## Cu2Au4AlSn (R-3m, rhombohedral)
r2SCAN meta-GGA results
enthalpy of formation: -0.11 eV per atom

## La3Fe2In3 (C2/m, monoclinic)
r2SCAN meta-GGA results
enthalpy of formation: -0.30 eV per atom